Simulation summary

| Compound | Symmetry | Method | Tr(κ$_L$)/3 at room temperature [W/m·K] | Mean κ$_{lat}$ of the monoisotopic crystal at room temperature [W/m·K] |
|---|---|---|---|---|
| ordered InAs$_{0.5}$Sb$_{0.5}$ | No. 31 | PET-MAD-S 1.6 (machine-learned potential) | 10.79 | 10.82 |